tetragonal AlBa$_2$Cu$_3$Ge$_4$ (No. 115) by r2SCAN meta-GGA => lightness (L*) 71, CIELAB red-green coordinate a* 0.00, CIE 1976 b* coordinate -4, C* 4
triclinic C$_{16}$H$_{28}$N$_2$O$_4$ (No. 2) by r2SCAN+rVV10 => compression modulus 12 GPa
orthorhombic CaCuRh (No. 74) by r2SCAN meta-GGA => volume-normalized absorption cross section of a small nanosphere in water (400–700 nm) 19 μm²/μm³, volume-normalized absorption cross section of a small nanosphere in water (700–1350 nm) 4.4 μm²/μm³
monoclinic GaTe$_4$Zr$_2$ (No. 10) by r2SCAN+rVV10 => number of electrons in occupied 4s states per Ga atom 1.8, E$_F$-referenced center of mass of the occupied Ga 4s partial DOS -4.55 eV, number of electrons in occupied 4p states per Ga atom 1.3, number of electrons in occupied 4d states per Zr atom 2.9, E$_F$-referenced center of mass of the occupied Zr 4d partial DOS -2.87 eV, number of electrons in occupied 5s states per Te atom 1.7
orthorhombic CuMnS$_4$Tl$_2$ (No. 70) by r2SCAN meta-GGA => manganese electric field gradient (V$_{zz}$) 0.47 ×10²¹ V/m², EFG asymmetry (Mn) 1, absolute value of the nuclear quadrupole coupling constant of manganese 3.72 MHz, max. NQR freq. (Mn) 0.986 MHz, sulfur electric field gradient (V$_{zz}$) -5.23 ×10²¹ V/m², EFG asymmetry (S) 0.97
tetragonal B$_2$Mg$_2$Pd$_5$Zn (No. 127) by r2SCAN meta-GGA => V/N 13.4 Å³/atom
Mn5Co24 (I-43m) by r2SCAN meta-GGA => compression modulus 192 GPa
orthorhombic IrRu$_3$Zr$_4$ (No. 47), 193Ir Mössbauer spectrum by r2SCAN meta-GGA => Ir isomer shift δ (vs. Ir metal) 1.56 mm/s
HfNiRhAu (Pmmm) by r2SCAN meta-GGA => second-order elastic constant C$_{44}$ 112 GPa, second-order elastic constant C$_{55}$ 126 GPa, second-order elastic constant C$_{66}$ 108 GPa
C8H10CdCl2N4 (Pc) by r2SCAN+rVV10 => electron effective mass 4.20 m₀
orthorhombic Cl$_4$Na$_3$Tl (No. 47) by r2SCAN+rVV10 shifted to the HSE06 gap => n$_a$(589 nm) 1.78, n$_b$(589 nm) 1.86, RI at 589 nm (along c) 1.80
CaHf(AsO4)2 (C2/m) by r2SCAN meta-GGA => average Bader volume per Ca atom 12.7 Å^3, average Bader volume per Hf atom 9.9 Å^3, average Bader volume per As atom 7.8 Å^3, average Bader volume per O atom 16.2 Å^3